Simulation summary

When InBi$_{2}$SbSTe$_{5}$ (Pm) is calculated with DFT-LDA (remark: doubtful: it includes the strain energy of another functional's geometry), the ΔE$_{mix}$ vs. P2/m Bi$_{2}$Sb$_{2}$STe$_{5}$ and P2/m Bi$_{2}$In$_{2}$STe$_{5}$ is -3.708 meV per atom.